Computed values

When hexagonal Mn6SnBi (P-6m2) (under biaxial strain of -3% in the (11-20) plane, other dimensions fixed) is calculated with DFT-LDA, the largest local magnetic moment (spin contribution) is 1.919 μ_B.

We ran PET-MAD-S 1.6 (machine-learned potential) on monoclinic K2BiSbTe4 (C2/m) (at the lattice parameters of Tl2BiSbTe4) and found that its arithmetic mean of the Voigt and Reuss shear moduli is 15.93 GPa, its Young's modulus (Voigt–Reuss–Hill average) is 40.95 GPa, its Poisson's ratio ν_H in the Hill approximation is 0.285, its polycrystalline longitudinal sound velocity is 3.115 km/s, its aggregate shear-wave velocity V_S is 1.709 km/s and its Debye characteristic temperature from elastic data is 173.4 K.